Computed values

| Formula | System | Theory | Remark | Minimum adsorbate–surface O–Ir distance [Å] | Minimum adsorbate–surface C–Ir distance [Å] | Longest intra-adsorbate O-C bond length [Å] | O–H bond length in the adsorbate [Å] |
|---|---|---|---|---|---|---|---|
| COOH adsorbed on Ir(211) precovered with 1.6 acac per nm² | 1.82 nm² cell, acac: acetylacetonate | rev-vdW-DF2 | the layer has a lower arrangement that the search missed; the search may have missed a lower arrangement of the layer | 2.15 | 1.98 | 1.34 | 0.98 |